Calculated properties

## monoclinic LiTa3O8 (lithium tantalum oxide) [P21/c]
r2SCAN meta-GGA results
Li phonon band center: 274 cm⁻¹
Ta phonon band center: 177 cm⁻¹
O phonon band center: 467 cm⁻¹

## monoclinic BaZnV2O7 (barium zinc vanadium oxide) [P21/c]
HSE06 hybrid DFT results
high-frequency dielectric constant: 3.54
refractive index: 1.88
birefringence: 0.118
reflectance R (hν < Eg): 0.093
optical polarizability: 17.1 Å³ per formula unit

## tetragonal ScGeNbO6 [P42nm], at 600 K
r2SCAN meta-GGA results
lattice component of thermal conductivity (κl): 4.8 W/mK
κ_lat without phonon-isotope scattering: 4.8 W/mK
lattice thermal conductivity including grain-boundary scattering (100 nm grains): 4.1 W/mK
phonon thermal diffusivity Dph: 1.4 mm²/s
volumetric heat capacity at constant volume: 3.46 MJ/(m³ K)
anharmonic phonon linewidth as a percentage of phonon frequency (weighted by heat capacity): 5.2

## monoclinic La2YInO6 (lanthanum yttrium indium oxide) [P21/c], at 300 K
r2SCAN meta-GGA results
κL along a in a single 100 nm grain: 2.1 W/mK
κL along b in a single 100 nm grain: 2.0 W/mK
intragrain lattice thermal conductivity along c for a grain size of 100 nm: 2.0 W/mK